{"formula": "ReAl₆", "sg": "Cmcm", "case": "0.2 at.% Re-rich", "xc": "PBEsol + transition-state theory with r²SCAN vibrations", "remark": "the same calculation in r2SCAN missed its lab check on diffusion in compounds; a lower path may exist", "Arrhenius activation energy at 300 °C of the net-transport (not tracer) diffusivity of Re (along a) [eV]": 2.32, "log10 of the net-transport (not tracer) diffusivity of Re in cm²/s at 100 °C (along a)": -34.0, "log10 of the net-transport (not tracer) diffusivity of Re in cm²/s at 300 °C (along a)": -23.0, "log10 of the net-transport (not tracer) diffusivity of Re in cm²/s at 400 °C (along a)": -20.0}